DFT results

- amorphous Ga-Zn oxide (Ga:Zn = 1:5), Zn atom (bonded to 4 O at 1.96 to 2.02 Å), defect-free, quenched sample 6: HSE06 on r2SCAN geometries (remark: such values missed their lab check; a learned potential made the glass) C_Q (e²qQ/h) of ⁶⁷Zn -13.9 MHz
- aminated m-HfO2(001) (3.8 μ-NH2 nm⁻², 3.8 μ-OH nm⁻²), O atom (in HO2; bonded to H and O; donating an H bond to O) of reacted O3 (split into HO2 (with H from the slab, on Hf) and H2NO (with NH2 from the slab, with no bond to the surface)), adsorbed at an areal density of 0.95/nm²: HSE06 ΔSCF on r2SCAN+rVV10 geometries (remark: its lab check passed, but had no case like this; the surface is metastable, as it has a lower form; other products may be lower; less sure, as electrons probably drifted into a level that the hole pulls down) binding energy E_b of the oxygen 1s level with respect to the vacuum level of the surface without adsorbates (calibrated to one measured line) 537.27 eV, ΔE_B(O 1s) relative to the substrate line 2.58 eV